## Zn2MgCa3N2Sb2 (Pm)
DFT-PBEsol results
cell volume per atom: 20 Å³/atom

## InGa2Te3 (C2/m)
rev-vdW-DF2 results
cell volume per atom: 32 Å³/atom